Calculated properties

| Formula | Space group | Functional | ΔE$_{f}$ [eV per atom] |
|---|---|---|---|
| TlAlF4 | P4/mmm | rev-vdW-DF2 | -3.1 |
| TiGe$_{2}$O$_{6}$ | P4$_{2}$/mnm | r2SCAN | -2.3 |
| GeSbSe | Pnna | r²SCAN+D4 | -0.2 |
| NaLiMg$_{2}$AlP$_{3}$O$_{12}$ | Iba2 | r2SCAN | -2.7 |
| PbPdTi | Fmm2 | r2SCAN | -0.3 |
| CuAsTe | Pnma | HSE06 | -0.1 |
| W$_{2}$VB$_{3}$ | Cmcm | r²SCAN+D4 | -0.6 |
| Ta$_{3}$MgN$_{4}$ | Pmma | r2SCAN | -1.3 |